Formula, Case, Method, Remark, Result
non-crystalline In–Ga–Zn oxide with [In]:[Ga]:[Zn] = 4:1:1, "O atom (neighbours In at 2.10 Å (which has 5 O), In at 2.15 Å (5 O), In at 2.18 Å (4 O); 2.34 Å from the defect) at an O vacancy holding one H (charge -1; as H on metal; the missing O was bonded to 2 In, 1 Ga and 1 Zn; nearest metals Zn at 1.8 Å, In at 1.8 Å, Zn at 2.5 Å, In at 2.7 Å and In at 3.5 Å)", HSE06 ΔSCF on r2SCAN geometries, "not checked against measurements; a learned potential made the glass; it may ionize in a larger cell; metals trap two of the electrons, and in HSE06 such forms are almost never as stable as charge +1; without the cell's charged background, about 0.2 eV higher per unit of positive charge", O 1s XPS binding energy shift vs. the mean over O atoms in the defect-free film -1.02 eV
polar o-HfO2 with 3.12% of the cations replaced by Sr and 1.56% of the O sites left vacant as compensation, "Hf31SrO63 SQS supercell, one configuration, matched to the polar phase's (111) plane at 0% biaxial strain, own lowest-energy orientation", LDA, not checked against measurements, shortest cell edge in the pseudocubic setting 4.983 Å; intermediate pseudocubic lattice parameter 5.019 Å; largest of the three pseudocubic cell lengths 5.193 Å